Computed values

At the hybrid DFT (HSE06) level, Hf3SiN (110) in Cmcm (9.6 Å film) shows a calculated band gap of 0.00 eV. At the DFT-PBEsol level, AuCuSn2 in R-3 shows a calculated band gap of 0.00 eV. At the hybrid DFT (HSE06) level, Co2NiCu3 (11-20) in P3m1 (3.7 Å film) shows a calculated band gap of 0.00 eV. At the hybrid DFT (HSE06) level, BaIr2 (001) in P4332 (8.4 Å film) shows a calculated band gap of 0.00 eV. According to HSE03, Rb2KOCl (100) in Cmcm (4.1 Å film) has a calculated band gap of 1.50 eV. According to B1WC, Hf2ZrNi3PdAs4 in Cm has a calculated band gap of 0.88 eV. At the rev-vdW-DF2 level, HfRhAl (100) in Pnma (12.6 Å film) shows a calculated band gap of 0.00 eV. At the DFT (r2SCAN) level, a slab cut parallel to the (100) plane of Mg4CuZn (about 13 Å thick, with Ca for the outermost Mg) shows a calculated band gap of 0.00 eV. At the DFT (r2SCAN) level, YCoGe2 (001) in Cmcm (6.1 Å film) shows a calculated band gap of 0.00 eV. According to DFT (r2SCAN), Co3CuAl4 in P4/mmm has a calculated band gap of 0.00 eV. At the MS-B86bl level, RhPdAs (100) in P4/nmm (9.6 Å film) shows a calculated band gap of 0.00 eV. According to DFT-PBEsol, MgGa2Al2 (100) in I4/mmm (6.2 Å film) has a calculated band gap of 0.00 eV. At the DFT (r2SCAN) level, FeTi2O5 (ferrous dititanate) in Cmcm shows a calculated band gap of 0.39 eV. At the r2SCANh level, Sc3BiS6 in P21/m shows a calculated band gap of 2.46 eV. At the GW (G₀W₀@r2SCAN) level, KZnSb in P-6m2 shows a calculated band gap of 1.31 eV. At the optPBE-vdW level, RuIrO4 in I41md shows a calculated band gap of 0.00 eV.